CaZnSeTe (R3m)
functional: r²SCAN
cell volume per atom: 31.6 Å³ per atom

Nb₃Ni₄ (No. 139), (110) plane strained biaxially by -0.75%
functional: PBEsol
cell volume per atom: 13.4 Å³ per atom

TiAl3-type Pd3In (I4/mmm), +3% uniaxial strain along [100]
functional: PBEsol
cell volume per atom: 15.8 Å³ per atom

AuPd₂NiSn₂ (No. 156)
functional: AM05
cell volume per atom: 16.2 Å³ per atom

Ba₂PbS₃ (No. 164), P3̄m1 site ordering, fraction of unlike pairs = 33%
functional: PBEsol
cell volume per atom: 29.8 Å³ per atom

Ba₂SrUO₆ (No. 148)
functional: PBEsol
cell volume per atom: 17.0 Å³ per atom

Mo₃VSe₃Te₅ (No. 156)
functional: r2SCAN+rVV10
cell volume per atom: 23.8 Å³ per atom

Sn₄Ge₂Se₃Te₃ (No. 10), at p = 1 GPa
functional: PBEsol
cell volume per atom: 26.4 Å³ per atom